Computed values

PBEsol on r2SCAN geometries gives V at an Ti site in a-Ti42Si8N50 (averaged over sites) (remark: not checked against measurements; a learned potential made the glass; other atoms move most in some hops; sites were chosen for an easy hop of the host's atom) a migration energy for exchange with a neighbouring Ti vacancy of 1.32 eV and a ΔQ relative to Ti self-diffusion (ΔE_m − E_b, vacancy mechanism, E_b > 0 for attraction) of 0.18 eV.